Calculated properties

Calculations on the reaction Si2Cl6 → Si(SiCl3)Cl2* + Cl* at a full inhibitor layer of aniline (bound by aniline → C6H6N* + ½ H2; 4.5 per nm²), less one molecule per cell, on clean TiN (100) facet (1.78 nm² supercell, gas pressure 10 Pa) with transition-state theory on optB88-vdW//r2SCAN+rVV10 (remark: not checked against measurements; from a constrained structure, not a true saddle; the top may be a constrained point on the way into the layer; with estimated vibrations) yield an Arrhenius E<sub>a</sub> of the reaction from the adsorbed state at 400 °C of 0.65 eV, a log10 of the surface reaction rate constant relative to the adsorbed state, k in s⁻¹, T = 400 °C of 7.3, a log10(k_−1/s⁻¹) for the reverse step at 400 °C of 1.0 and a log10 of the forward rate per site in s⁻¹ at 400 °C, ignoring the reverse reaction of -1.1.
With transition-state theory on ωB97M-V//r2SCAN+rVV10, we obtain for the reaction Ru(tmm)(CO)3 → Ru(tmm)(CO)2* + CO (Ru(tmm)(CO)3 = tricarbonyl(trimethylenemethane)ruthenium) at a full inhibitor layer of (tert-butyl)(dimethylamino)dimethylsilane (bound by SiMe2(tBu)(NMe2) + H* → SiC6H15* + C2H7N; 0.7 per nm²) on methylated a-SiO<sub>2</sub> slab modeling SiOCH, bearing 2.8 Si-CH<sub>3</sub> groups and 1.4 OH groups per nm² (1.45 nm² supercell, gas pressure 10 Pa) (remark: not checked against measurements; a spectator ligand has slipped on or left its metal; from a constrained structure, not a true saddle; one patch of a glass that a learned potential made; the constraint may raise the top; the slab may have a lower form; the true top may be higher; with estimated vibrations) an Arrhenius E<sub>a</sub> of the reaction from the adsorbed state at 250 °C of 2.12 eV, a log10 of the surface reaction rate constant relative to the adsorbed state, k in s⁻¹, T = 250 °C of -7.3 and a log10 of the reactive sticking probability at 250 °C of -20.0.
Calculations on the reaction [C4H9S]* + TiBr4 → Br* + [C4H9S]TiBr3 at a full inhibitor layer of butanethiol (bound by BuSH → C4H9S* + ½ H2; 5.7 per nm²) on bare Ru(0001) (1.57 nm² cell, gas at 10 Pa) with transition-state theory on r2SCAN+rVV10 (remark: not checked against measurements; from a constrained structure, not a true saddle; the top may be a constrained point on the way into the layer; with estimated vibrations) yield an Arrhenius E<sub>a</sub> of the reaction from the adsorbed state at 400 °C of 2.74 eV, a log10 A (s⁻¹), reaction from the adsorbed state, 400 °C of 12.8, a log10 of the surface reaction rate constant relative to the adsorbed state, k in s⁻¹, T = 400 °C of -7.7 and a log10 of the reactive sticking probability at 400 °C of -19.8.
Calculations on the reaction Ru(tmm)(CO)3 → Ru(tmm)(CO)2* + CO (Ru(tmm)(CO)3 = tricarbonyl(trimethylenemethane)ruthenium) at a full inhibitor layer of aniline (bound by aniline → C6H6N* + H*; 1.7 per nm²) on clean amorphous HfO<sub>2</sub> (1.19 nm² supercell, gas pressure 10 Pa) with transition-state theory on ωB97M-V//r2SCAN+rVV10 (remark: not checked against measurements; an unconfirmed saddle; one patch of a glass that a learned potential made; with estimated vibrations) yield an Arrhenius E<sub>a</sub> of the reaction from the adsorbed state at 250 °C of 1.79 eV, a log10 of the surface reaction rate constant relative to the adsorbed state, k in s⁻¹, T = 250 °C of -4.6, a log10(k_−1/s⁻¹) for the reverse step at 250 °C of 5.4 and a log10 of the reactive sticking probability at 250 °C of -15.2.
Calculations on the reaction C4H9S* + H2O → Et2S + OH* at a full inhibitor layer of diethyl sulfide (bound by Et2S → C4H9S* + ½ H2; 2.7 per nm²) on clean Cu(111) (1.48 nm² supercell, gas pressure 10 Pa) with transition-state theory on rev-vdW-DF2//r2SCAN+rVV10 (remark: r2SCAN+rVV10 missed its lab check on layers' densities and losses) yield an Arrhenius E<sub>a</sub> of the reaction from the adsorbed state at 250 °C of 0.54 eV, a log10 of the surface reaction rate constant relative to the adsorbed state, k in s⁻¹, T = 250 °C of 6.5, a log10(k_−1/s⁻¹) for the reverse step at 250 °C of 3.7, a k<sub>B</sub> T² d ln k<sub>des</sub>/dT for the gaseous product at 250 °C of 0.74 eV, a common logarithm of k<sub>des</sub> in s⁻¹ for the volatile product at 250 °C of 10.5 and a log10 of the reactive sticking probability at 250 °C of -6.1.
Calculations on the reaction [C8H18O3P]* + Mo(CO)6 → [C8H18O3P]Mo(CO)5* + CO at a full inhibitor layer of octylphosphonic acid (bound by OctPO3H2 + NH2* → PC8H18O3* + NH3; 4.3 per nm²), less one molecule per cell, on non-crystalline Si<sub>3</sub>N<sub>4</sub> with 4.3 surface NH<sub>2</sub> and 4.3 surface NH per square nanometer (1.16 nm² supercell, gas pressure 10 Pa) with transition-state theory on r2SCAN+rVV10 (remark: not checked against measurements; its edge-sharing tetrahedra may be unusually reactive; one patch of a glass that a learned potential made; the reference layer relaxed to a lower form; the slab has a lower form; with estimated vibrations) yield an Arrhenius E<sub>a</sub> of the reaction from the adsorbed state at 250 °C of 1.88 eV, a log10 A (s⁻¹), reaction from the adsorbed state, 250 °C of 12.2, a log10 of the surface reaction rate constant relative to the adsorbed state, k in s⁻¹, T = 250 °C of -5.8, a log10(k_−1/s⁻¹) for the reverse step at 250 °C of 5.2 and a log10 of the reactive sticking probability at 250 °C of -18.6.
Calculations on the reaction [C8H17O3P]H* + Hf(NMe2)4 → [C8H17O3P]Hf(NMe2)3* + HNMe2 (Hf(NMe2)4 = tetrakis(dimethylamido)hafnium) at a full inhibitor layer of octylphosphonic acid (bound by OctPO3H2 → PC8H18O3* + ½ H2; 5.4 per nm²), less one molecule per cell, on clean W(110) (1.48 nm² supercell, gas pressure 10 Pa) with transition-state theory on r2SCAN+rVV10 (remark: not checked against measurements; from a constrained structure, not a true saddle; the reference layer relaxed to a lower form; with estimated vibrations) yield an Arrhenius E<sub>a</sub> of the reaction from the adsorbed state at 250 °C of 5.46 eV, a log10 A (s⁻¹), reaction from the adsorbed state, 250 °C of 8.5, a log10 of the surface reaction rate constant relative to the adsorbed state, k in s⁻¹, T = 250 °C of -44.1 and a log10 of the reactive sticking probability at 250 °C of -58.9.
With transition-state theory on HSE06-D3(BJ)//r2SCAN+rVV10, we obtain for the reaction Ru(tmm)(CO)3 → Ru(tmm)(CO)2* + CO (Ru(tmm)(CO)3 = tricarbonyl(trimethylenemethane)ruthenium) on Si(110) covered by a monolayer of hydrogen (one atom bound to each uppermost Si) (1.25 nm² supercell, gas pressure 10 Pa) (remark: r2SCAN+rVV10 missed its lab check on sticking probabilities) an Arrhenius E<sub>a</sub> of the reaction from the adsorbed state at 250 °C of 1.76 eV, a log10 of the surface reaction rate constant relative to the adsorbed state, k in s⁻¹, T = 250 °C of -3.9, a log10(k_−1/s⁻¹) for the reverse step at 250 °C of 1.9 and a log10 of the reactive sticking probability at 250 °C of -17.4.
With transition-state theory on r2SCAN+rVV10, we obtain for the reaction [C4H9S]* + HfCl4 → Cl* + [C4H9S]HfCl3* at a full inhibitor layer of butanethiol (bound by BuSH + OH* → C4H9S* + H2O; 5.5 per nm²) on (0001)-oriented wurtzite ZnO with a hydroxyl-terminated surface carrying 5.6 bridged OH groups/nm² (1.44 nm² supercell, gas pressure 10 Pa) (remark: not checked against measurements; from a constrained structure, not a true saddle; the polar slab has an unscreened field; the top may be a constrained point on the way into the layer; the top of the way in, as none of the reaction's own was located; with estimated vibrations) an Arrhenius E<sub>a</sub> of the reaction from the adsorbed state at 250 °C of 2.11 eV, a log10 A (s⁻¹), reaction from the adsorbed state, 250 °C of 11.7, a log10 of the surface reaction rate constant relative to the adsorbed state, k in s⁻¹, T = 250 °C of -8.6 and a log10 of the forward rate per site in s⁻¹ at 250 °C, ignoring the reverse reaction of -18.9.
With transition-state theory on rev-vdW-DF2//r2SCAN+rVV10, we obtain for the reaction O-H* + MoO2Cl2 → O-MoO2Cl* + HCl at a full inhibitor layer of pyridine (bound by pyridine → C5H4N* + H*; 2.0 per nm²) on amorphous MoO3 with 4.1 OH per nm² (a model of molybdenum's native oxide) (1.46 nm² cell, gas at 10 Pa) (remark: not checked against measurements; a structure isn't fully relaxed; from a constrained structure, not a true saddle; its electronic state is in doubt; one patch of a glass that a learned potential made; with estimated vibrations) an Arrhenius E<sub>a</sub> of the reaction from the adsorbed state at 400 °C of 0.72 eV and a log10 of the surface reaction rate constant relative to the adsorbed state, k in s⁻¹, T = 400 °C of 7.4.
Calculations on the reaction O-[C3H9Si]* + Hf(NMe2)4 → O-Hf(NMe2)3* + [C3H9Si]NMe2 (Hf(NMe2)4 = tetrakis(dimethylamido)hafnium) at a full inhibitor layer of (dimethylamino)trimethylsilane (bound by SiMe3(NMe2) + H* → SiC3H9* + C2H7N; 3.3 per nm²) on Si<sub>0.5</sub>Ge<sub>0.5</sub>(100) with Si–Ge dimers each carrying OH on the Si and H on the Ge, the OH alternating sides along the row (1.22 nm² supercell, gas pressure 10 Pa) with transition-state theory on ωB97M-V//r2SCAN+rVV10 (remark: not checked against measurements; from a constrained structure, not a true saddle; one random arrangement of the alloy; with estimated vibrations) yield an Arrhenius E<sub>a</sub> of the reaction from the adsorbed state at 250 °C of 3.04 eV, a log10 of the surface reaction rate constant relative to the adsorbed state, k in s⁻¹, T = 250 °C of -20.5 and a log10 of the reactive sticking probability at 250 °C of -33.9.
With transition-state theory on rev-vdW-DF2//r2SCAN+rVV10, we obtain for the reaction Ru(acac)2* + H2 → RuH(acac)* + Hacac on AlN(0001), with NH2 on three in four of the top Al atoms and NH3 on the rest, carrying the product of N-H* + Ru(acac)3 → N-Ru(acac)2* + Hacac (1.00 nm² cell, gas at 10 Pa) (remark: not checked against measurements; a lower path may exist; the polar slab has an unscreened field; the precursor's own reaction is doubtful) an Arrhenius E<sub>a</sub> of the reaction from the adsorbed state at 250 °C of 0.98 eV, a log10 of the surface reaction rate constant relative to the adsorbed state, k in s⁻¹, T = 250 °C of 0.9 and a log10 of the reactive sticking probability at 250 °C of -12.5.